Formula; System; Method; Remark; Result
gas-phase dissociation MoCpH⁻ → MoH⁻ + Cp; -; ωB97M-V//ωB97X-D3(BJ); "not checked against measurements; a ground state's spin is unsure"; dissociation energy D_0 3.44 eV
reaction SeOCl(g) + e⁻ → SeCl⁺(g) + O(g) + 2e⁻; -; B2GP-PLYP-D3(BJ)//ωB97X-D3(BJ); not checked against measurements; thermochemical onset at 0 K 13.15 eV
Y-doped monoclinic ZrO2 (P21/c) with Y on 6.25% of cation sites and charge-compensating vacancies on 1.56% of O sites; Zr30Y2O63 SQS supercell, one configuration, matched to the polar phase's (111) plane at +2% biaxial strain, own lowest-energy orientation; PBEsol; not checked against measurements; "direction-averaged clamped-strain static permittivity 21.6; static permittivity normal to the film at fixed strain, with its long axis at about 55° to the film's normal, its twofold axis at about 55° to the film's normal and the normal within its obtuse angle 22.1; average high-frequency dielectric constant ε_∞ 5.36; ε_min^S (static, smallest principal value) 18.4; intermediate principal static dielectric constant at constant strain 22.9; largest principal static ε_r at constant strain 23.5"
graphite (0001); one impact of a neutral 14 eV Ar atom, 60° off normal, 0 K slab, initial line of flight 1.80 and 0.95 Å from two C atoms of the top layer, depth z positive into the slab from the outermost host atom; r2SCAN molecular dynamics; one trajectory, not a mean; "ΔE_pot(t = 1.3 fs) -0.03 eV; ΔE_pot(t = 9.2 fs) 0.00 eV; ΔE_pot(t = 17.1 fs) 0.17 eV; ΔE_pot(t = 25.1 fs) 0.68 eV; ΔE_pot(t = 33.4 fs) 1.51 eV; ΔE_pot(t = 42 fs) 2.35 eV"
SiCl_ads → Cl_ads + Si_ads step on the Si-terminated Mo3Si(110) surface; -; rev-vdW-DF2; this method missed its lab check; forward activation barrier from the adsorbed reactant 0.24 eV
first transition state in the aqueous cleavage of the Si-O bond of Si(C2H5)(OH)2-OSiH3 (a cluster model of a low-k film or a silane's monolayer) by HF2⁻; "3 further explicit waters, etchant at 1 mol/L, associative path; at this point: Si-F forms"; ωB97M-V/SMD//B3LYP-D4; -; "Si-O WBO (bond to leaving group) 0.64; intrinsic atomic orbital (IAO) charge on the Si center 1.79 e; leaving-oxygen IAO charge -1.03 e; WBI of the forming Si–F bond 0.22"
substrate-free HfO2 film 8 cation layers thick, cut parallel to the (-101) plane of the monoclinic P21/c crystal; with 1 × (2 N in place of 3 O) per side per cell, in-plane cell area 35 Å²; one-shot HSE06 on r2SCAN+rVV10 orbitals and geometries; not checked against measurements; "specific surface energy (mean of both faces, relative to the crystal and free NH3 and H2O at 0 K) 3.32 J/m2; ΔE vs. bulk m-phase (P21/c) and free NH3 and H2O at 0 K 897.4 meV per cation; ΔE_rxn for the bare film reacting with NH3 to release H2O, per 3 O exchanged for 2 N (negative = exothermic) 3.991 eV; IE shift vs. bare film (from bulk E_v, avg. of both faces) -0.02 eV"
O₂Ge≡Ge• centre near the GeO2/Ge(001) interface, model 2; d = 1.2 Å into a-GeO2 from interface 1, E_F − E_V(Ge) = 0, H2-molecule chemical potential; r2SCAN; "one site in one model; not checked against measurements"; "ΔE_f (q = +1) from the H-terminated site 0.59 eV; ΔE_f (q = 0) from the H-terminated site 0.90 eV; ΔE_f (q = -1) from the H-terminated site 1.04 eV"